[DFT-HSE06] AsCs₂Na₈P₃Rb₂ (space group Fmm2, orthorhombic): calculated band gap = 0.77 eV
[M06-SX] CsRbNa4AsP (space group C2): calculated band gap = 0.52 eV
[DFT-HSE06] BrHNa₂O (space group P2₁/m, monoclinic): calculated min. direct gap = 4.759 eV
[DFT-r2SCAN] ScCoPdZn (space group F-43m), neutral Sc vacancy, 32-atom cell: mean outward relaxation of the nearest neighbours around the defect = -0.137 Å, maximum change in position of a host atom = 0.173 Å
[DFT-HSE06] K₂O₅S₂ (space group P2₁/m, monoclinic), (0 1 0)-oriented surface, film thickness 9.2 Å: calculated band gap = 4.50 eV
[DFT (LDA)] Ir-Co-Zn compound Ir₂CoZn (space group I-4m2, tetragonal), (1 0 0)-oriented surface, film thickness 3.7 Å: work function = 4.14 eV
[r2SCAN+SOC] hafnium iron germanide (Hf₆FeGe₂) (space group P31m, trigonal), neutral point defect Hfᵢ, 27-atom supercell, referenced to the pure elements (remark: doubtful: it includes the strain energy of another functional's geometry): defect formation energy = 3.50 eV
[r2SCAN+rVV10] Mg-La-Pd compound MgLaPd₂ (space group R-3m, rhombohedral): DOS near E_F (about ±0.2 eV) = 0.423 states/eV per atom, mean Fermi speed = 5.476 10⁵ m/s
[DFT-r2SCAN] barium platinum silicide (Ba₂PtSi) (space group Amm2, orthorhombic): unit-cell parameter a = 4.512 Å, b = 5.130 Å, c-axis lattice parameter = 10.85 Å, density = 6.583 g/cm^3, nearest-neighbor distance averaged over all atoms = 2.839 Å, shortest interatomic distance = 2.400 Å
[PET-MAD-S 1.6+D3(BJ) (machine-learned potential)] ClF₂K (space group R-3m, rhombohedral), (11-20)-oriented surface, film thickness 13.0 Å: specific surface energy = 0.23 J m⁻²
[MACE-MPA-0 (machine-learned potential)] C₆CoCs₂LiN₆ (space group Fm-3m, cubic), neutral point defect V(C), 32-atom supercell, referenced to the pure elements: defect formation energy = 2.82 eV
[PET-OMat-S (machine-learned potential)] Ta5Sn (space group Cmmm): Voigt–Reuss–Hill shear modulus = 61.15 GPa, VRH-averaged elastic modulus E = 164.2 GPa, ν_H = 0.343, polycrystalline longitudinal elastic wave velocity v_l = 4.110 km/s, transverse sound velocity v_t of the polycrystalline aggregate = 2.010 km/s, θ_D^el = 253.2 K
[DFT-r2SCAN] La4Sn3 (space group I-43d), Ca substituting for La, 6.25% Ca: unit-cell parameter a = 9.836 Å, average distance from the dopant site to its 9 nearest neighbors = 3.547 Å, ΔV/V (per-atom volumes) = -0.349 %
[DFT-r2SCAN] Co-Pt-Ni compound Co₂PtNi₂, (001) surface slab, ~8 Å slab cut parallel to {110} of the tetragonal parent structure, with Pd occupying the outermost Co sites: calculated band gap = 0.00 eV
[DFT-PBEsol] SrCoAsO6 (space group P312), (11-20) surface, 7.3 Å film: electron affinity χ = 6.40 eV
[MS2] TaNiAgAl (space group F-43m), Co substituting for Ni, 1 in 8: DOS near E_F (about ±0.4 eV) = 0.482 states/eV per atom
[HISS] RbNa2NiO2 (space group I4/mmm), (100) surface, 6.9 Å film: calculated band gap = 2.16 eV
[DFT-r2SCAN] molybdenum platinum carbide (Mo₂PtC) (space group P-3m1, trigonal), point defect S(C), 1 in every 9 substituted: ΔE_sub = 1.98 eV
[r2SCAN+rVV10] GeSi₁₁ (space group R3, rhombohedral), neutral point defect Si(Ge), 48-atom supercell, Si-rich conditions: defect formation energy = 0.15 eV
[HISS] Cu₂GeLaSi (space group I4mm, tetragonal), point defect In(Si), 1 in every 5 substituted: DOS near E_F (about ±0.4 eV) = 0.247 states/eV per atom
[HSE12s] titanium nickel silicide (Ti₂Ni₃Si₄) (space group P-3m1, trigonal), (11-20)-oriented surface, film thickness 5.7 Å: work function = 4.45 eV
[DFT-HSE06] Ca₂S₄Si (space group Ama2, orthorhombic), neutral point defect Si(S) (5-fold site), 28-atom host supercell: calculated widest DOS gap near the Fermi level E_F = 1.476 eV, calculated energy gap between occupied and unoccupied states = 1.476 eV, M_tot per cell = 2 μ_B, largest single-site spin moment (m_max) = 0.453 μ_B
[DFT-r2SCAN] Ag-Zn compound AgZn₄ (space group I4/mmm, tetragonal), neutral point defect V(Zn) (next to 12 Zn), 25-atom host supercell: DOS near E_F (about ±0.4 eV) = 0.256 states/eV per atom
[DFT-PBEsol] SrIn6Ga2 (space group P4/mmm), Al substituting for Ga, 1 in 8: ΔE_sub = 0.35 eV